DFT (PBEsol) gives tetragonal ZrO2 (P42/nmc) with Ge on 12.5% of cation sites in a layer-by-layer filling of adjacent cation planes normal to the polar phase's c axis (stress-free, Zr28Ge4O64 cell) (remark: not checked against measurements) a calculated band gap (counting any defect levels) of 3.99 eV. r2SCAN+rVV10 predicts that HNMe2 adsorbed on Ir(111), with a quarter layer of O in fcc hollows (2×2) (coverage 0.98 per nm², intact) (remark: not checked against measurements) has an adsorption energy (negative if bound) of -1.84 eV.